Calculated properties

Q: What does HSE06 on r²SCAN geometries give for an In atom (bonded to 5 O; 3.12 Å from the defect) at interstitial H (charge -1; as a hydroxyl; nearest metals Zn at 2.4 Å, Ga at 2.4 Å, Zn at 2.5 Å, In at 2.7 Å and In at 2.8 Å) in amorphous InGaZnO4 (remark: such values missed their lab check, which had only other elements; a learned potential made the glass; metals trap two of the electrons, and in HSE06 such forms are almost never as stable as charge +1)?
A: The quadrupole coupling C_Q of ¹¹⁵In is 197 MHz.